* beta-Ga2O3, F interstitial defect, in the most stable geometry along its diffusion pathway: HSE06 (remark: not checked against measurements) lowest eigenvalue of the elastic dipole tensor in charge state -1, with the Fermi level at the VBM (positive for lattice expansion) 8.3 eV, middle eigenvalue of the elastic dipole tensor, charge state -1, E_F at the valence band maximum (positive for lattice expansion) 10.4 eV, P_max(q = -1, E_F = E_VBM), largest eigenvalue of the elastic dipole tensor (positive = expansion) 15.1 eV
* baddeleyite-type HfO2, Si replacing Hf neighboring a F interstitial defect, lowest-energy configuration for each charge state: DD-r²SCAN (remark: not checked against measurements) lowest eigenvalue of the elastic dipole tensor in charge state -1, with the Fermi level at the VBM (positive for lattice expansion) 14.5 eV, middle eigenvalue of the elastic dipole tensor, charge state -1, E_F at the valence band maximum (positive for lattice expansion) 21.6 eV, P_max(q = -1, E_F = E_VBM), largest eigenvalue of the elastic dipole tensor (positive = expansion) 23.2 eV